Calculated properties

* Ta₂SrLi₂O₇ [I4/mmm, no. 139], under biaxial strain of -1.2% in the (001) plane: SevenNet-l3i5 (machine-learned potential) energy relative to the unstrained cell 3.853 meV/atom, mean in-plane stress, positive in tension -4.224 GPa
* Bi₂Sn₄Cu₅Au [Cm, no. 8], under biaxial strain of -2.25% in the (001) plane: PET-OMAD-S (machine-learned potential) energy relative to the unstrained cell 8.375 meV/atom, mean in-plane stress, positive in tension -3.036 GPa